Relaxed structures from a DFT study of these cases:
- an O vacancy with added N near the interface of amorphous Al2O3 on monolayer WSe2
- an O vacancy near the interface of amorphous Al2O3 on monolayer WSe2

They can include metastable forms and reference structures, such as a clean host or a free molecule. Learned potentials proposed many of the starting structures, and made any amorphous part.

A periodic cell (Al64H8NO99Se32W16, charge +1), relaxed in r2SCAN+rVV10:
220
Lattice="13.1978 0 0 0 11.4296 0 0 0 19.3007" pbc="T T T"
Se 0.571 0.837 1.617
Se 3.852 0.847 1.609
Se 7.15 0.861 1.606
Se 10.45 0.854 1.629
Se 2.187 3.69 1.61
Se 5.505 3.686 1.617
Se 8.799 3.715 1.649
Se 3.848 6.532 1.583
Se 7.151 6.546 1.596
Se 0.537 6.551 1.599
Se 2.187 9.409 1.579
Se 5.5 9.415 1.565
Se 8.808 9.427 1.597
Se 12.088 9.426 1.615
Se 12.078 3.728 1.68
Se 10.44 6.564 1.65
W 3.848 8.456 3.228
W 7.152 8.467 3.245
W 0.547 2.741 3.299
W 10.435 2.737 3.317
W 3.84 2.76 3.285
W 7.166 2.753 3.305
W 2.195 5.596 3.265
W 5.5 5.591 3.27
W 8.773 5.625 3.308
W 12.115 5.635 3.314
W 0.542 8.449 3.263
W 10.437 8.459 3.289
W 2.209 11.307 3.268
W 5.504 11.3 3.261
W 8.772 11.331 3.28
W 12.133 11.341 3.285
Se 0.578 0.839 4.948
Se 3.859 0.835 4.936
Se 10.44 0.82 4.943
Se 3.847 6.558 4.916
Se 7.122 6.581 4.948
Se 2.219 9.386 4.906
Se 5.483 9.398 4.909
Se 8.773 9.407 4.926
Se 12.105 9.42 4.938
Se 7.136 0.839 4.959
Se 2.198 3.707 4.962
Se 5.489 3.704 4.958
Se 8.793 3.71 4.987
Se 12.103 3.712 4.978
Se 0.567 6.562 4.957
Se 10.444 6.574 4.971
H 1.699 11.253 7.247
H 1.446 8.386 7.314
H 9.57 6.364 7.574
O 12.342 0.573 7.663
O 7.016 9.199 7.719
O 9.766 10.144 7.715
H 7.454 8.329 7.769
O 1.475 10.503 7.817
O 1.414 2.13 7.871
O 9.479 5.48 7.937
Al 10.608 0.33 7.991
N 9.025 1.088 8.001
O 1.377 7.673 7.967
O 6.894 6.136 8.121
O 4.26 7.503 8.09
O 6.481 0.173 8.21
O 11.746 3.308 8.302
O 7.083 3.4 8.294
O 12.053 6.043 8.289
O 12.191 8.966 8.334
Al 8.045 10.846 8.283
O 4.295 1.918 8.378
Al 12.973 2.154 8.432
O 4.415 4.721 8.499
Al 5.367 8.953 8.478
O 4.16 10.241 8.608
Al 12.997 10.576 8.631
Al 5.394 3.278 8.692
Al 12.919 7.397 8.721
Al 10.956 4.772 8.819
Al 7.962 4.964 8.806
Al 5.387 6.308 8.882
Al 4.995 0.358 8.978
Al 8.337 2.348 9.023
Al 2.772 7.326 9.021
Al 10.601 9.392 9.04
Al 2.62 1.993 9.06
Al 2.447 10.244 9.403
O 9.356 3.722 9.505
O 11.369 10.992 9.637
O 2.291 5.835 9.799
O 5.942 8.01 9.827
O 9.794 8.151 9.874
O 2.716 0.463 10.005
Al 3.594 4.607 10.149
O 0.735 10.072 10.055
O 8.383 10.435 10.055
O 13.154 1.703 10.2
O 2.886 8.627 10.236
O 2.465 3.179 10.391
O 7.741 1.713 10.543
O 5.295 3.356 10.509
O 0.111 7.397 10.479
O 7.608 5.003 10.648
O 10.676 5.491 10.645
O 4.907 5.896 10.629
O 5.098 0.605 10.715
Al 11.944 0.695 11.129
Al 1.02 5.953 11.1
Al 8.538 8.93 11.096
Al 9.252 4.424 11.218
O 0.073 4.431 11.258
Al 10.708 7.23 11.286
Al 8.561 0.259 11.373
Al 13.18 9.179 11.395
Al 6.174 1.797 11.478
Al 0.902 2.76 11.492
Al 5.758 7.659 11.506
O 10.234 0.907 11.639
Al 6.019 4.73 11.567
Al 3.526 0.577 11.663
O 11.458 8.832 11.711
O 9.087 7.428 11.973
Al 2.984 8.601 12.021
O 6.913 8.912 12.023
O 10.447 3.45 12.144
Al 11.736 4.699 12.17
O 12.623 10.81 12.245
O 2.063 6.199 12.448
O 3.594 10.32 12.396
O 7.084 0.441 12.5
O 1.862 0.986 12.529
O 9.079 10.062 12.471
O 12.558 1.828 12.623
O 6.607 3.258 12.614
O 6.454 6.333 12.627
O 1.302 8.833 12.566
O 11.678 6.449 12.664
O 4.4 7.769 12.652
O 4.292 1.864 12.793
O 1.805 3.442 13.05
O 4.529 4.742 13.015
O 8.761 5.078 13.121
Al 10.837 9.984 13.065
Al 10.594 1.902 13.213
Al 8.116 6.715 13.16
Al 0.312 0.484 13.463
Al 7.425 9.622 13.594
Al 2.659 5.095 13.693
O 8.743 2.187 13.788
Al 7.937 3.737 13.845
O 12.229 4.266 13.828
Al 5.028 6.44 13.806
Al 2.741 1.939 13.881
Al 5.194 3.175 13.888
O 10.817 0.067 14.044
Al 7.508 0.982 14.097
Al 3.962 10.356 14.122
Al 11.829 7.053 14.292
Al 1.189 8.964 14.299
Al 0.504 3.546 14.357
O 7.925 8.007 14.356
O 10.996 8.675 14.377
O 5.591 9.946 14.621
O 0.5 10.541 14.715
O 0.945 1.854 14.847
O 6.572 4.29 14.841
O 3.59 6.174 14.831
O 2.89 9.085 14.85
O 7.944 10.868 14.774
O 3.334 0.437 14.857
O 6.147 1.786 14.904
O 3.67 3.186 14.945
O 11.01 2.305 14.978
O 1.425 4.908 15.02
O 0.234 7.631 14.959
Al 11.236 4.048 15.327
O 11.14 5.94 15.495
O 5.878 6.929 15.458
Al 10.656 0.639 15.729
O 9.476 4.17 15.984
Al 7.595 7.623 16.097
Al 10.589 8.93 16.119
O 12.833 3.607 16.256
Al 4.422 6.422 16.344
O 9 1.193 16.443
Al 5.785 10.14 16.392
Al 6.654 4.694 16.541
O 9.44 7.694 16.547
O 9.945 10.46 16.527
Al 0.213 10.565 16.541
Al 8.258 10.909 16.529
Al 3.232 0.516 16.627
O 12.255 0.51 16.561
Al 0.282 1.841 16.633
Al 6.103 1.759 16.678
Al 3.651 3.486 16.702
Al 0.923 4.827 16.698
Al 9.698 5.922 16.695
Al 3.052 8.954 16.662
Al 0.207 7.801 16.776
O 7.204 9.21 16.822
O 7.803 5.964 16.897
O 12.173 9.065 16.901
Al 8.997 2.814 17.043
O 4.883 4.788 16.992
O 1.367 9.167 17.023
O 4.088 10.383 16.973
O 6.617 0.148 17.075
O 1.527 0.509 17.079
O 4.353 1.868 17.153
O 7.176 3.095 17.251
O 2.079 3.683 17.376
O 3.768 7.595 17.368
O 0.395 6.264 17.489
O 10.554 5.5 18.191
H 11.48 5.781 18.179
O 10.233 2.87 18.297
O 12.827 2.192 18.408
H 11.828 2.388 18.365
H 10.433 3.834 18.429
H 0.043 2.958 18.829

A periodic cell (Al64H8NO99Se32W16, charge +1), relaxed in r2SCAN+rVV10:
220
Lattice="13.1978 0 0 0 11.4296 0 0 0 19.3007" pbc="T T T"
Se 4.001 6.432 1.538
Se 2.346 9.305 1.547
Se 5.655 9.313 1.534
Se 0.72 0.737 1.587
Se 4.003 0.743 1.551
Se 7.31 0.756 1.559
Se 10.609 0.76 1.615
Se 2.343 3.592 1.572
Se 5.658 3.59 1.57
Se 8.95 3.62 1.609
Se 0.689 6.447 1.585
Se 7.316 6.443 1.558
Se 10.608 6.48 1.632
Se 8.962 9.311 1.558
Se 12.252 9.315 1.572
Se 12.231 3.648 1.66
W 4 2.642 3.234
W 2.359 5.498 3.233
W 5.653 5.503 3.225
W 4.007 8.341 3.194
W 0.707 8.354 3.236
W 7.298 8.355 3.211
W 2.372 11.21 3.227
W 5.654 11.22 3.214
W 8.924 11.201 3.233
W 12.288 11.203 3.248
W 0.713 2.648 3.265
W 7.306 2.65 3.254
W 10.585 2.681 3.286
W 8.946 5.516 3.27
W 12.256 5.532 3.301
W 10.604 8.384 3.261
Se 0.741 0.736 4.901
Se 4.015 0.735 4.896
Se 7.287 0.736 4.903
Se 10.593 0.715 4.865
Se 2.368 3.602 4.918
Se 5.642 3.603 4.905
Se 8.927 3.617 4.949
Se 0.734 6.458 4.922
Se 4.01 6.452 4.884
Se 7.28 6.472 4.903
Se 10.592 6.488 4.944
Se 2.384 9.29 4.873
Se 5.634 9.306 4.861
Se 8.918 9.299 4.895
Se 12.273 9.312 4.919
Se 12.264 3.607 4.954
H 1.646 11.032 7.065
H 9.454 6.279 7.337
H 1.229 8.381 7.282
Al 10.61 0.555 7.373
O 12.349 0.52 7.655
O 6.883 9.09 7.842
O 1.434 10.464 7.817
O 9.56 10.601 7.812
O 1.283 2.307 7.946
H 7.221 8.162 7.898
O 9.37 5.562 7.97
O 1.169 7.69 7.959
N 10.062 2.094 8.078
O 4.103 7.474 8.081
O 6.664 0.335 8.208
O 6.769 6.221 8.188
O 11.264 3.054 8.293
O 7.143 3.435 8.321
O 12.057 5.863 8.339
O 11.991 8.993 8.288
O 4.3 1.945 8.35
Al 7.833 10.546 8.414
Al 12.857 2.091 8.468
O 4.346 4.696 8.523
Al 5.161 8.883 8.503
O 4.193 10.331 8.569
Al 5.416 3.303 8.7
Al 12.705 7.388 8.7
Al 12.934 10.531 8.654
Al 5.08 0.423 8.923
Al 10.766 4.852 8.921
Al 7.863 5.071 8.875
Al 5.238 6.297 8.932
Al 2.59 2.052 9.023
Al 8.524 2.495 9.044
Al 2.587 7.375 8.977
Al 10.504 9.668 9.11
Al 2.427 10.313 9.373
O 9.292 3.946 9.657
O 2.131 5.89 9.757
O 11.493 10.953 9.803
O 5.735 8.008 9.881
O 9.841 8.309 9.93
O 2.689 0.526 9.982
O 0.74 10.052 10.034
Al 3.423 4.687 10.117
O 8.364 10.41 10.105
O 13.059 1.791 10.216
O 2.861 8.677 10.176
O 7.856 1.673 10.436
O 2.447 3.207 10.397
O 5.432 3.302 10.491
O 13.093 7.414 10.474
O 5.136 0.636 10.67
O 7.523 5.149 10.702
O 10.654 5.603 10.699
O 4.767 5.834 10.653
Al 0.891 6.003 11.103
Al 11.931 0.71 11.161
Al 8.586 8.944 11.191
O 0.008 4.446 11.256
Al 10.799 7.319 11.341
Al 8.601 0.283 11.408
Al 6.264 1.846 11.397
Al 9.181 4.615 11.356
Al 13.143 9.302 11.433
Al 0.864 2.781 11.528
Al 3.54 0.648 11.629
Al 5.94 4.734 11.589
Al 5.726 7.725 11.565
O 10.237 0.958 11.684
O 11.469 8.898 11.887
O 9.126 7.443 12.012
Al 2.962 8.677 11.972
O 6.923 8.937 12.039
O 10.389 3.535 12.179
Al 11.711 4.732 12.218
O 12.705 10.898 12.255
O 2.009 6.18 12.402
O 3.586 10.375 12.359
O 7.11 0.518 12.465
O 1.847 1.05 12.505
O 1.29 8.843 12.546
O 9.075 10.109 12.507
O 6.631 3.284 12.621
O 6.402 6.398 12.643
O 12.547 1.893 12.655
O 11.705 6.479 12.717
O 4.34 7.814 12.655
O 4.267 1.9 12.781
O 4.526 4.756 13.022
O 1.769 3.481 13.059
Al 10.583 1.964 13.236
O 8.706 5.145 13.157
Al 8.069 6.78 13.172
Al 10.779 9.987 13.19
Al 0.318 0.537 13.492
Al 2.603 5.118 13.686
Al 7.337 9.642 13.653
O 8.738 2.226 13.802
Al 4.981 6.46 13.814
Al 2.732 1.974 13.87
Al 5.189 3.182 13.881
Al 7.936 3.777 13.911
O 12.199 4.288 13.862
O 10.819 0.09 14.081
Al 7.504 1.024 14.091
Al 3.934 10.386 14.1
Al 11.803 7.082 14.348
Al 1.172 8.983 14.292
Al 0.472 3.561 14.382
O 7.886 8.044 14.381
O 10.933 8.679 14.469
O 5.577 9.968 14.588
O 0.491 10.561 14.719
O 3.319 0.46 14.84
O 3.54 6.197 14.817
O 2.876 9.114 14.834
O 7.917 10.902 14.769
O 6.13 1.802 14.896
O 0.941 1.873 14.854
O 3.655 3.204 14.936
O 6.533 4.31 14.857
O 10.986 2.332 15.002
O 1.392 4.931 15.032
O 0.212 7.666 14.976
Al 11.21 4.069 15.363
O 11.098 5.955 15.524
O 5.825 6.961 15.456
Al 10.646 0.669 15.762
O 9.396 4.189 15.93
Al 7.551 7.639 16.123
Al 10.554 8.943 16.211
O 12.806 3.621 16.268
Al 4.372 6.435 16.339
O 8.958 1.213 16.416
Al 5.76 10.165 16.382
Al 8.23 10.94 16.533
Al 3.217 0.532 16.615
O 12.253 0.536 16.563
Al 6.603 4.703 16.561
O 9.389 7.707 16.596
O 9.915 10.489 16.565
Al 0.204 10.59 16.55
Al 6.078 1.777 16.675
Al 0.299 1.867 16.662
Al 3.616 3.488 16.694
Al 0.892 4.835 16.714
Al 9.639 5.933 16.699
Al 3.03 8.975 16.653
Al 0.198 7.827 16.802
O 7.17 9.236 16.81
O 7.747 5.979 16.896
O 12.156 9.082 16.943
O 4.071 10.398 16.945
Al 8.963 2.829 17.023
O 4.831 4.804 16.988
O 1.352 9.194 17.02
O 6.587 0.167 17.066
O 1.522 0.514 17.074
O 4.331 1.881 17.139
O 7.145 3.109 17.252
O 2.026 3.636 17.342
O 3.723 7.609 17.358
O 0.385 6.282 17.491
O 10.254 2.846 18.21
O 10.482 5.452 18.172
H 11.388 5.785 18.224
O 12.837 2.164 18.414
H 11.84 2.353 18.365
H 10.442 3.805 18.389
H 0.038 2.896 18.903

A periodic cell (Al64H8NO99Se32W16, charge -1), relaxed in r2SCAN+rVV10:
220
Lattice="13.1978 0 0 0 11.4296 0 0 0 19.3007" pbc="T T T"
Se 4.401 1.446 1.497
Se 7.727 1.449 1.496
Se 2.753 4.287 1.506
Se 6.069 4.293 1.504
Se 4.427 7.147 1.477
Se 7.731 7.148 1.487
Se 1.111 7.165 1.51
Se 11.02 7.171 1.517
Se 2.768 10.02 1.503
Se 6.071 10.012 1.471
Se 9.372 10.024 1.498
Se 12.664 10.04 1.523
Se 1.131 1.421 1.57
Se 11.011 1.427 1.605
Se 9.353 4.293 1.556
Se 12.653 4.3 1.557
W 6.064 0.494 3.139
W 4.433 9.05 3.149
W 2.785 0.486 3.194
W 9.331 0.476 3.199
W 12.68 0.479 3.236
W 1.123 3.344 3.209
W 4.413 3.348 3.171
W 7.703 3.338 3.19
W 11.001 3.36 3.227
W 2.785 6.2 3.154
W 6.071 6.207 3.16
W 9.371 6.208 3.177
W 12.659 6.214 3.191
W 1.12 9.074 3.174
W 7.717 9.062 3.153
W 11.014 9.07 3.183
Se 4.439 1.442 4.839
Se 6.054 4.31 4.845
Se 1.14 7.159 4.811
Se 4.428 7.154 4.822
Se 7.724 7.164 4.818
Se 2.799 9.995 4.832
Se 6.071 10.03 4.803
Se 9.344 9.998 4.841
Se 1.143 1.438 4.881
Se 7.675 1.432 4.851
Se 10.973 1.437 4.882
Se 2.781 4.311 4.853
Se 9.336 4.311 4.868
Se 12.671 4.314 4.878
Se 11.009 7.167 4.859
Se 12.666 9.991 4.865
O 6.194 8.306 6.982
H 1.183 7.488 7.099
H 1.595 10.777 7.051
H 6.538 7.413 7.163
Al 10.63 1.334 7.603
H 9.314 6.176 7.602
O 12.223 0.513 7.741
O 9.155 9.54 7.717
O 1.272 10.322 7.834
O 1.358 2.121 8.008
O 9.273 5.324 8.047
N 8.985 0.905 8.066
O 6.613 5.789 8.094
O 3.941 7.216 8.133
O 1.075 7.393 8.06
O 11.416 2.902 8.165
O 11.937 8.767 8.153
O 11.927 5.687 8.311
Al 5.28 8.847 8.35
O 4.298 1.588 8.448
O 6.974 3.133 8.378
O 6.316 10.623 8.388
Al 8.102 10.715 8.405
Al 12.944 2 8.527
O 4.197 4.419 8.539
Al 12.76 10.354 8.549
O 3.908 9.995 8.631
Al 12.584 7.197 8.705
Al 5.271 3.055 8.766
Al 7.747 4.755 8.839
Al 10.733 4.562 8.88
Al 5.137 6.14 8.858
Al 10.369 9.309 8.886
Al 2.59 1.758 9.122
Al 8.259 2.135 9.126
Al 2.51 7.104 9.058
Al 4.905 11.415 9.054
Al 2.242 10.009 9.402
O 9.278 3.518 9.591
O 5.768 7.843 9.745
O 11.304 10.671 9.697
O 2.061 5.625 9.9
O 9.919 8.089 10.018
O 0.53 9.844 9.992
O 2.547 0.235 10.062
Al 3.396 4.425 10.159
O 8.383 10.296 10.177
O 12.906 1.663 10.296
O 2.607 8.369 10.296
O 2.369 2.953 10.447
O 12.864 7.182 10.504
O 7.565 1.48 10.584
O 5.206 3.13 10.566
O 4.744 5.682 10.616
O 7.494 4.831 10.66
O 10.577 5.335 10.719
O 4.988 0.345 10.762
Al 11.725 0.427 10.967
Al 0.78 5.878 11.149
Al 8.566 8.778 11.163
Al 9.14 4.321 11.293
Al 10.807 7.168 11.34
O 13.153 4.315 11.363
Al 5.641 7.536 11.449
Al 8.443 0.105 11.468
Al 13.012 9.289 11.495
Al 5.978 1.611 11.566
Al 0.803 2.636 11.55
Al 5.883 4.561 11.573
Al 3.404 0.315 11.697
O 10.139 0.781 11.703
O 9.113 7.292 12.048
O 6.862 8.707 12.006
O 11.409 8.808 12.049
Al 2.723 8.17 12.073
O 10.338 3.302 12.206
O 12.67 10.945 12.177
Al 11.598 4.58 12.255
O 3.44 10.073 12.407
O 1.933 6.261 12.452
O 6.96 0.259 12.585
O 1.852 0.848 12.6
O 6.521 3.118 12.65
O 6.351 6.183 12.591
O 4.306 7.591 12.642
O 1.1 8.743 12.606
O 8.926 9.919 12.601
O 11.622 6.335 12.746
O 4.287 1.679 12.799
O 12.726 1.984 12.896
O 1.796 3.35 13.018
O 4.425 4.598 13.017
O 8.64 4.944 13.124
Al 8.008 6.602 13.133
Al 10.443 1.777 13.272
Al 10.57 9.77 13.319
Al 0.295 0.426 13.504
Al 7.254 9.471 13.616
Al 2.489 4.991 13.675
O 8.622 2.035 13.804
Al 4.925 6.277 13.789
Al 2.715 1.801 13.913
Al 5.125 3.046 13.914
Al 7.836 3.606 13.885
O 12.067 4.228 13.929
Al 3.832 10.14 14.103
O 10.724 11.356 14.113
Al 7.408 0.824 14.171
Al 0.319 3.283 14.189
Al 1.027 8.862 14.339
Al 11.686 6.915 14.389
O 7.782 7.843 14.383
O 10.79 8.498 14.58
O 5.48 9.756 14.608
O 3.447 6.026 14.801
O 0.373 10.449 14.752
O 7.817 10.693 14.835
O 3.283 0.251 14.869
O 0.992 1.756 14.942
O 6.457 4.157 14.868
O 2.744 8.91 14.87
O 6.058 1.649 14.953
O 10.875 2.182 15.002
O 3.621 3.019 14.96
O 1.242 4.705 14.952
O 0.085 7.531 15.021
Al 11.113 3.923 15.408
O 5.73 6.758 15.47
O 10.983 5.826 15.598
Al 10.586 0.535 15.804
O 9.31 4.039 15.986
Al 7.451 7.47 16.129
O 12.637 3.467 16.341
Al 4.258 6.253 16.328
Al 10.456 8.778 16.318
O 8.862 1.063 16.431
Al 5.678 9.994 16.384
Al 3.141 0.332 16.635
O 12.201 0.453 16.606
Al 6.49 4.551 16.573
Al 0.75 4.652 16.63
O 9.845 10.351 16.631
Al 0.128 10.486 16.603
Al 8.147 10.772 16.581
Al 5.976 1.609 16.721
Al 0.317 1.804 16.726
Al 3.496 3.289 16.702
O 9.267 7.562 16.679
Al 2.928 8.793 16.68
Al 9.538 5.786 16.765
Al 0.105 7.677 16.843
O 7.067 9.055 16.849
O 7.641 5.814 16.934
O 4.701 4.62 16.994
O 12.065 8.932 17.027
O 3.991 10.199 16.978
O 1.458 0.347 17.135
Al 8.841 2.681 17.051
O 1.256 9.053 17.051
O 6.496 11.427 17.103
O 4.227 1.699 17.175
O 7.027 2.959 17.281
O 1.852 3.372 17.264
O 3.595 7.404 17.364
O 0.348 6.107 17.465
O 10.405 5.359 18.245
H 11.331 5.634 18.226
O 10.094 2.716 18.265
H 11.759 2.201 18.364
H 10.312 3.669 18.427
O 12.75 2.076 18.476
H 13.055 2.879 18.925

A periodic cell (Al64H8NO99Se32W16, charge +1), relaxed in HSE06+D3(BJ):
220
Lattice="13.1978 0 0 0 11.4296 0 0 0 19.3007" pbc="T T T"
Se 4.263 6.678 1.542
Se 2.601 9.559 1.545
Se 5.91 9.559 1.53
Se 0.967 0.986 1.587
Se 4.256 0.995 1.551
Se 7.566 1.001 1.558
Se 10.853 0.991 1.595
Se 2.603 3.837 1.571
Se 5.913 3.836 1.571
Se 9.202 3.856 1.614
Se 12.495 3.871 1.641
Se 0.949 6.694 1.587
Se 7.573 6.682 1.558
Se 10.861 6.71 1.608
Se 9.216 9.556 1.556
Se 12.501 9.566 1.568
W 2.621 0.034 3.21
W 5.909 0.037 3.195
W 9.196 0.027 3.218
W 12.513 0.033 3.232
W 0.971 2.891 3.249
W 4.255 2.89 3.222
W 7.555 2.89 3.239
W 2.625 5.739 3.218
W 5.912 5.746 3.214
W 0.96 8.616 3.214
W 4.263 8.594 3.179
W 7.553 8.6 3.192
W 10.858 8.614 3.234
W 10.843 2.89 3.261
W 9.207 5.755 3.25
W 12.501 5.764 3.268
Se 2.634 9.549 4.839
Se 5.895 9.559 4.826
Se 0.976 0.976 4.878
Se 4.269 0.978 4.864
Se 7.546 0.974 4.873
Se 10.842 0.96 4.878
Se 2.621 3.844 4.893
Se 5.899 3.846 4.88
Se 9.191 3.842 4.908
Se 12.509 3.838 4.91
Se 0.987 6.711 4.86
Se 4.271 6.704 4.855
Se 7.542 6.717 4.872
Se 10.847 6.724 4.909
Se 9.18 9.547 4.854
Se 12.514 9.564 4.879
H 1.244 7.292 7.027
H 1.764 10.556 6.951
H 9.406 6.184 7.305
O 12.391 0.467 7.688
O 6.8 8.988 7.835
O 1.454 10.331 7.83
H 7.128 8.059 7.901
O 9.496 10.459 7.897
O 1.283 2.341 7.976
O 9.333 5.5 7.969
O 1.158 7.488 7.977
Al 10.658 0.381 8.051
N 10.056 2.038 8.138
O 4.056 7.404 8.15
O 6.593 0.236 8.181
O 6.74 6.188 8.217
O 11.231 2.982 8.338
O 7.108 3.393 8.331
O 4.27 1.886 8.369
O 12.021 5.777 8.384
O 11.974 8.869 8.354
Al 7.746 10.439 8.42
Al 12.872 2.061 8.457
O 4.337 4.638 8.542
Al 5.111 8.816 8.547
Al 12.966 10.409 8.549
O 4.148 10.261 8.614
Al 5.388 3.241 8.699
Al 12.724 7.265 8.742
Al 5.039 0.356 8.934
Al 10.715 4.785 8.931
Al 7.826 5.028 8.887
Al 2.566 1.994 9.045
Al 8.488 2.458 9.042
Al 5.208 6.233 8.955
Al 2.549 7.276 9.056
Al 10.455 9.459 9.118
Al 2.39 10.245 9.386
O 11.299 10.969 9.646
O 9.244 3.906 9.666
O 2.187 5.776 9.857
O 5.705 7.978 9.93
O 2.638 0.458 9.992
O 9.681 8.201 9.952
O 0.652 10.053 10.026
O 8.159 10.335 10.127
O 13.016 1.736 10.211
Al 3.476 4.56 10.17
O 2.778 8.623 10.214
O 7.798 1.62 10.401
O 2.431 3.118 10.443
O 5.35 3.271 10.498
O 0.031 7.357 10.465
O 5.072 0.605 10.679
O 7.481 5.087 10.717
O 10.583 5.559 10.706
O 4.768 5.789 10.677
Al 11.873 0.69 11.148
Al 0.914 5.909 11.141
Al 8.471 8.927 11.235
O 13.168 4.389 11.271
Al 8.55 0.213 11.387
Al 6.232 1.791 11.376
Al 9.126 4.559 11.369
Al 10.64 7.25 11.371
Al 13.123 9.178 11.385
Al 0.821 2.713 11.536
Al 3.481 0.598 11.637
O 10.181 0.968 11.613
Al 5.912 4.682 11.606
Al 5.658 7.65 11.595
O 11.438 8.801 11.75
Al 2.909 8.627 12.008
O 9.017 7.421 12.068
O 6.828 8.891 12.135
O 10.339 3.504 12.188
Al 11.667 4.687 12.216
O 12.556 10.804 12.233
O 7.058 0.492 12.428
O 9.151 10.119 12.37
O 3.53 10.325 12.389
O 1.754 0.978 12.509
O 1.935 6.133 12.493
O 12.477 1.822 12.629
O 6.559 3.222 12.613
O 1.233 8.815 12.555
O 6.331 6.326 12.671
O 11.613 6.429 12.708
O 4.275 7.746 12.682
O 4.164 1.837 12.802
O 4.452 4.686 13.02
O 1.694 3.41 13.078
Al 10.8 9.97 13.08
Al 10.511 1.914 13.206
O 8.627 5.083 13.16
Al 7.983 6.71 13.207
Al 0.214 0.473 13.482
Al 2.535 5.035 13.726
O 8.669 2.167 13.772
Al 4.902 6.362 13.829
Al 7.047 9.493 13.797
Al 2.637 1.912 13.874
Al 5.106 3.107 13.866
Al 7.863 3.711 13.912
O 12.142 4.24 13.859
O 10.763 0.06 14.026
Al 7.442 0.955 14.053
Al 3.807 10.343 14.135
Al 11.723 7.026 14.331
Al 1.074 8.923 14.294
Al 0.398 3.498 14.4
O 7.765 7.957 14.422
O 10.884 8.642 14.387
O 5.425 9.874 14.667
O 0.387 10.498 14.697
O 7.79 10.805 14.711
O 0.835 1.803 14.849
O 6.452 4.244 14.842
O 3.474 6.116 14.839
O 2.766 9.064 14.849
O 3.214 0.411 14.862
O 6.062 1.73 14.863
O 3.575 3.15 14.933
O 10.905 2.282 14.978
O 0.124 7.6 14.964
O 1.323 4.852 15.056
Al 11.129 4.016 15.339
O 11.012 5.898 15.505
O 5.752 6.863 15.478
Al 10.548 0.608 15.703
O 9.307 4.132 15.888
Al 10.46 8.89 16.125
Al 7.466 7.558 16.158
O 8.845 1.147 16.332
O 12.724 3.555 16.262
Al 4.293 6.373 16.356
O 12.137 0.462 16.531
Al 6.517 4.649 16.542
Al 5.634 10.095 16.464
O 9.807 10.428 16.482
Al 0.089 10.523 16.528
Al 8.125 10.875 16.473
Al 3.099 0.49 16.632
Al 5.987 1.714 16.636
O 9.311 7.645 16.552
Al 0.165 1.793 16.654
Al 3.535 3.436 16.691
Al 0.81 4.766 16.732
Al 9.561 5.87 16.686
Al 2.916 8.925 16.666
Al 0.087 7.762 16.788
O 7.068 9.17 16.806
O 7.676 5.906 16.907
O 12.047 9.02 16.892
O 6.496 0.105 17.046
Al 8.859 2.76 16.961
O 4.753 4.743 16.994
O 1.236 9.13 17.012
O 3.944 10.355 16.98
O 1.399 0.457 17.067
O 4.244 1.821 17.12
O 7.053 3.042 17.208
O 3.662 7.579 17.344
O 1.962 3.598 17.361
O 0.293 6.224 17.476
O 10.118 2.775 18.165
O 10.374 5.391 18.166
H 11.276 5.716 18.24
H 11.68 2.262 18.335
O 12.672 2.087 18.398
H 10.302 3.725 18.358
H 13.04 2.803 18.93
